{"formula": "SrCaSn", "sg": "Pnma", "xc": "Meep, on r2SCAN with the gap of HSE06", "efficiency η of a metalens zone (λ = 633 nm) [%]": 11}
{"formula": "Mg2Cd2Te3Se", "sg": "P-4m2", "xc": "Meep, on r2SCAN+rVV10 with the gap of HSE06", "efficiency η of a metalens zone (λ = 633 nm) [%]": 66.8}